{"formula": "cubic GaP", "case": "Ga self-interstitial, charge +1, atom: P with 5 Ga at 2.37 to 2.75 Å, 2.8 Å from the defect", "xc": "r²SCAN", "P Bader charge q (ground state) [e]": -0.81, "Bader charge difference Δq of P (defective minus pristine crystal) [e]": -0.01}
{"formula": "cubic Ir", "sg": "Fm3̄m", "case": "P_Ir at the (111) intrinsic stacking fault", "xc": "r²SCAN", "Bader charge of P at the site nearest the fault plane [e]": 0.19, "shortest interatomic distance from P at the site adjacent to the fault plane (closest site) [Å]": 2.383, "QTAIM charge of P at a site remote from the fault [e]": 0.16, "shortest interatomic distance to P at a site far from the fault [Å]": 2.425, "ΔV_rel at a site remote from the fault plane [Å^3]": -0.1}